DFT results

gas-phase silylation WH2Cp2 + SiH4 → WH2(SiH3)Cp + CpH by ωB97X-D3(BJ) → distance between the W and C atoms of the reacting bond in the first reactant 2.22 Å, W–C Mayer bond order in the first reactant (reacting bond) 2.46, atomic charge of W in the first reactant from Hirshfeld population analysis 0.17 e, R_H–Si (reacting bond in reactant 2) 1.48 Å, Mayer bond order of the reacting H-Si bond in the second reactant 0.96
monoclinic HfO2 in P21/c, vacancy of Hf, charge -4 by DFT (r2SCAN) → q_Bader(O) for one atom 2.1 Å from the defect center -1.20 e, q_Bader(O) for one atom 2.2 Å from the defect center -1.19 e, q_Bader(O) for one atom 2.3 Å from the defect center -1.27 e, q_Bader(O) averaged over 2 atoms 2.4 Å from the defect center -1.25 e, q_Bader(O) averaged over 2 atoms 2.5 Å from the defect center -1.30 e, q_Bader(Hf) for one atom 3.1 Å from the defect center 2.61 e
elementary step CHNH* → HCN* + H* at the Si/Ti-terminated (0001) surface of Ti5Si3 by r²SCAN+rVV10//rev-vdW-DF2 (remark: not checked against measurements; run without spin, with rev-vdW-DF2's change with spin added; the program warned about an electronic state) → reaction energy at infinite separation of the adsorbed species -1.82 eV
Ru(0001) surface carrying 7.9 adsorbed nitrogen atoms per nm², with no termination before adsorption, 0.76 nm² supercell by r²SCAN+rVV10 → initial mean Bader charge of surface Ru later bonded to 1 added N -0.06 e, average Bader charge on surface Ru atoms with 1 added N, after surface modification 0.30 e, mean Ru–Ru back-bond length before modification, for back bonds that stay intact, surface Ru bonded to 1 of the added N 2.656 Å, ⟨d(Ru–Ru)⟩ of the intact back bonds after modification for surface Ru bonded to 1 of the added N atoms 2.658 Å
In-Ga-Zn oxide (amorphous, 2:1:1 metal atomic ratio), In atom (with a share of the trapped electrons; neighbours O at 2.12, 2.18, 2.20 and 2.33 Å; nearest metal In at 2.98 Å; 1.92 Å from the defect) at an O vacancy (charge 0; the missing O was bonded to 4 In; nearest metals In at 1.7 Å, In at 1.9 Å, In at 2.4 Å, In at 2.7 Å and In at 3.6 Å) by DFT (r2SCAN) (remark: such values missed their lab check, which had only other elements; a learned potential made the glass; the sign means little, as η is near 1) → nuclear quadrupole interaction constant C_Q(¹¹⁵In) 129 MHz, quadrupolar asymmetry parameter η_Q 0.96
Si(001)-(2×1)-Cl surface with SB steps (rebonded), reaction H2(g) + Cl* → H* + HCl(g) (exchange with a surface group; the two bonds swap partners) at a surface Si atom that is rebonded to a step, 4.73 nm² supercell by transition-state theory on HSE06-D3(BJ)//r²SCAN+rVV10 (remark: not checked against measurements) → log10 of the reaction rate per free site in s⁻¹ from the gas at 1 Torr and 400 °C -10.1, log10 of the reaction rate per free site in s⁻¹ from the gas at 1 Torr and 600 °C -6.8, log10 of the reaction rate per free site in s⁻¹ from the gas at 1 Torr and 800 °C -4.7, log10 of the reaction rate per free site in s⁻¹ from the gas at 1 Torr and 1000 °C -3.2
elementary step CF3CO* + * → CF3* + CO* on Rh(111) by RPBE//rev-vdW-DF2 → forward barrier E_a,fwd, referenced to the adsorbed reactant 1.37 eV
activated complex through which BCl3 and SiH2Cl2 exchange ligands in the gas phase to form BHCl2 and SiHCl3, via the spin-singlet route by ωB97X-D3(BJ) → imaginary frequency ν‡ (absolute value) 154 cm⁻¹, r_B–Si (extra reactant–reactant bond) 2.50 Å, Mayer bond index of the additional B–Si bond joining the two reactants 0.15, net charge of the first reactant fragment from Hirshfeld population analysis -0.11 e
freestanding ZrO2 membrane with (001) faces and 2 cation layers, derived from the monoclinic P21/c polymorph, 2 H2O adsorbed on each surface per 27 Å² cell by PBEsol on r²SCAN+rVV10 geometries (remark: the same calculation in r2SCAN+rVV10 missed its lab check) → specific surface energy (mean of both faces, relative to the crystal and free H2O at 0 K) -0.14 J m-2, mean H2O uptake energy per molecule, relative to the adsorbate-free film (negative if downhill) -1.560 eV
gas-phase dissociative electron attachment e⁻ + Ga(MeCp)Me2 → Ga(MeCp)Me + CH3⁻ by B2GP-PLYP-D3(BJ)//ωB97X-D3(BJ) (remark: not checked against measurements) → minimum energy thermochemically required for the reaction at 0 K 3.16 eV
amorphous Ga-Zn-O with Ga:Zn = 1:1, O atom (bonded to 2 Ga and 1 Zn; 1.46 Å from the defect) at interstitial H (charge +1; as a hydroxyl; nearest metals Ga at 2.3 Å, Zn at 2.3 Å, Ga at 2.4 Å, Ga at 2.6 Å and Zn at 2.8 Å) by DFT (r2SCAN) (remark: not checked against measurements; a learned potential made the glass; without the cell's charged background, about 0.2 eV higher per unit of positive charge; with the core hole its sign may differ) → initial-state ΔBE(O 1s) vs. the O mean in the defect-free film -0.20 eV, initial-state O 1s core-level shift (CLS) from the same atom's binding energy in the pristine structure 0.55 eV
wurtzite ZnO, Li_Zn–V_Zn center, charge -2, spin 1/2, about C1 symmetry, nucleus: Zn with 4 O at 1.95 to 1.97 Å, 1.97 Å from the atom with the most spin by DD-PBE0 on HSE06 geometries → ⁶⁷Zn quadrupolar coupling constant C_Q 11.4 MHz, N↑ − N↓ in the atom's Voronoi cell 0.005 electrons
Cu in No. 225, Li substituting for Cu at an extrinsic stacking fault (ESF) on (111) by DFT (r2SCAN) (remark: not checked against measurements) → E_seg at the site nearest the fault plane, negative for binding -0.006 eV, segregation energy at the lowest-energy site near the fault (negative = bound) -0.013 eV
the Σ89 (994)[1-10] symmetric tilt grain boundary in bcc Ta by DFT (r2SCAN) (remark: not checked against measurements; may depend on the cell's size) → W_sep 4.34 J m-2
t-Hf0.5Zr0.5O2 (112) slab in vacuum (P42/nmc, 8 cation layers), 3.6 x 3.6 x 5.2 Å reference cell for hkl, interleaved Hf and Zr planes, top and bottom surfaces each with 1 HF adsorbed per 37 Å² cell by one-shot HSE06 on r²SCAN+rVV10 orbitals and geometries (remark: not checked against measurements; it may have no barrier to the lower form; sensitive to the arrangement of H; only metastable; the k-mesh can miss a band edge) → ionisation energy I measured to the upper of the slab's two vacuum levels 9.08 eV, ionization energy of the surface with the lower vacuum level 8.98 eV, electron affinity (EA) at the higher-vacuum-level face 3.34 eV, electron affinity of the surface with the lower vacuum level 3.24 eV, calculated band gap (counting any surface states) 5.74 eV
a-SiO2 slab with 4.1 surface OH per nm², reaction [C2H3O2]* + HfCpCl3 → Cl* + [C2H3O2]Hf(C5H5)Cl2 (HfCpCl3 = trichloro(cyclopentadienyl)hafnium) at a full inhibitor layer of acetic acid (bound by AcOH + OH* → C2H3O2* + H2O; 3.4 per nm²), less one molecule per cell,, 1.45 nm² surface unit cell, gas-phase pressure of 10 Pa by transition-state theory on ωB97M-V//r²SCAN+rVV10 (remark: not checked against measurements; an unconfirmed saddle; one patch of a glass that a learned potential made; the slab has a lower form; with estimated vibrations) → log10 of the net rate per site in s⁻¹ at 150 °C, ignoring competing reactions -0.7, log10 of the net rate per site in s⁻¹ at 250 °C, ignoring competing reactions -0.7, log10 of the net rate per site in s⁻¹ at 350 °C, ignoring competing reactions -0.7
gaseous Ta(tBu)F4, name: (tert-butyl)tetrafluorotantalum by binary-encounter-Bethe (BEB) theory on Hartree-Fock orbitals with an ωB97M-V threshold (remark: not checked against measurements; Hartree-Fock's electronic state may differ from DFT's) → peak total electron-impact ionisation cross-section 16.5 Å², incident electron energy at maximum ionization cross section 96 eV
zincblende InP, Cd_In–O_P center, charge state 0, C_3v symmetry by HSE06 at r²SCAN's lattice (remark: the structure may be metastable in r2SCAN) → ⟨d(O–In)⟩ (defect O, 3 neighbors, 64-site cell, 1 k-point) 2.203 Å
aqueous [ZrCl(OH)3(H2O)2], distorted octahedral, singlet by ωB97M-V/SMD//B3LYP-D4 with no outer waters → intrinsic atomic orbital (IAO) charge of the Zr atom 1.62 e, IAO partial charge on coordinated Cl -0.60 e, average H2O ligand charge (IAO) 0.16 e, average net charge per OH⁻ ligand from IAO population analysis -0.45 e, IAO charge on the most positive H 0.437 e
hcp Ca by TASK (remark: not checked against measurements) → ρ₀λ product along a (constant mean free path approximation) 13.7 ×10⁻¹⁶ Ω m², product of bulk resistivity and electron mean free path for current along c, with constant mean free path 14.0 ×10⁻¹⁶ Ω m², (ρ₀λ)_avg, average over transport directions, constant mean free path 13.8 ×10⁻¹⁶ Ω m²
wurtzite ZnO with Mg on 41.7% of the cation sites, stress-free, one quasi-random Zn28Mg20O48 cell, single domain by DFT (LDA) (remark: not checked against measurements) → piezoelectric stress coefficient e33 1.50 C/m², piezoelectric stress coefficient e31 -0.68 C/m², piezoelectric stress coefficient e15 -0.49 C/m², piezoelectric modulus e31,f of a laterally clamped film -1.53 C/m²
Sc-doped tetragonal (P42/nmc) HfO2 with Sc on 6.25% of cation sites and compensating vacancies on 1.56% of O sites, epitaxially strained to the (001) plane of the polar phase at 0% biaxial strain, in its own lowest-energy orientation, single Hf30Sc2O63 SQS by DFT (r2SCAN) (remark: the same calculation in r2SCAN+rVV10 missed its lab check; the tetragonal cell is distorted, and is tetragonal only on average) → orientationally averaged static dielectric constant, clamped cell 28.1, out-of-plane static dielectric constant (constant strain, c axis in plane) 33.0, minimum principal static dielectric constant (clamped, constant strain) 18.8, middle principal static relative permittivity at fixed strain 32.2, largest principal static dielectric constant at fixed strain 33.3
one Pt atom on a perfect, vacancy-free 1H-WSe2 ML sheet (freestanding) by RPBE on r²SCAN+rVV10 geometries (remark: not checked against measurements) → barrier to cross the sheet from its landing position 3.05 eV
SiH3CH3* dissociation into SiH2CH3* and H* on the Si-terminated C49-TiSi2(021) surface (a < c < b) by RPBE//rev-vdW-DF2 (remark: not checked against measurements) → reaction energy at infinite separation of the adsorbed species -1.01 eV
gaseous bis(acetylacetonato)palladium (Pd(acac)2), Pd atom (bonded to 4 O), gas phase, single molecule by r²SCAN on r²SCAN+rVV10 geometries → Bader charge on Pd in the ground state 0.93 e, Bader charge of Pd with the core hole (hole charge included) 1.09 e
dissociative (e,2e) reaction of gas-phase TiOCl leading to neutral TiCl and the O⁺ ion by B2GP-PLYP-D3(BJ)//ωB97X-D3(BJ) (remark: not checked against measurements) → minimum energy thermochemically required for the reaction at 0 K 20.80 eV
clean Ge(100)-p(2×2) surface with asymmetric dimers, O atom (bonded to H and C, and to Ge of the surface) of intact adsorbed EtOH, coverage 0.78 × 10¹⁴ cm⁻² by PBEsol ΔSCF on r²SCAN+rVV10 geometries → O 1s BE (vs. E_vac of the adsorbate-free surface, one-point calibration to experiment) 538.76 eV
TiSi in No. 62, Si_i defect by LAK + defect scattering theory (remark: not checked against measurements; only the initial slope, as a whole at.% may add far less) → direction-averaged residual resistivity per atomic percent in the dilute limit 118 μΩ cm per at.%
rock salt Al0.67Sc0.33N with P on 8.33% of the anion sites, stress-free, one quasi-random Al32Sc16P4N44 cell by r²SCAN+rVV10 (remark: not checked against measurements) → lattice constant a 4.318 Å
gaseous Rh(PMe3)⁻, singlet, anion of: (trimethylphosphine)rhodium by ωB97X-D3(BJ) (remark: more diffuse functions might bind the anion more; the ion is at best metastable) → Rh-P internuclear distance 2.050 Å
wurtzite AlN in P63mc, Ge on N's site, charge +1, spin 1, about Cs symmetry, nucleus: Al with 3 N at 1.86 to 1.88 Å and 1 Ge at 2.28 Å, 2.28 Å from the atom with the most spin by hybrid DFT (HSE06) → N↑ − N↓ in the atom's Voronoi cell 0.054 electrons, PAW-sphere p spin population of the atom 0.010 electrons, integrated d spin density inside the atomic PAW sphere 0.007 electrons
self-trapped holes (a peroxide at charge +2) in amorphous InGaZnO4 of low density (4.75 g/cm³), on atoms within a few Å of an O site at the top of the valence band, originally bonded to Ga at 1.85 Å, Zn at 1.99 Å, In at 2.07 Å, Fermi level at the conduction band minimum, against the perfect film by DD-PBE0 (remark: a learned potential made the glass; not checked against measurements, and a related check on crystals missed; one site in one model) → defect formation energy, q = +2 5.05 eV